| crystal | symmetry | system | method | result | experiment |
|---|---|---|---|---|---|
| HgTe | - | (110) film, about 7 Å thick, with S for the outermost Te | PBE | conduction band minimum below the vacuum level 5.25 eV | - |
| 2H-lead iodide | P-3m1 | sheet, 4 ML | HSE06@PBE | theoretical lowest direct bandgap 2.892 eV | bulk PbI2 (P-3m1): band gap 2.4 eV (approximate) |
| In2Sc2YN5 | I4mm | - | PBE | average electron effective mass 0.19 m₀ | - |
| zinc silicon nitride(11-20) slab | R3m | thickness t = 6.1 Å | PBE | ionization potential 5.63 eV | - |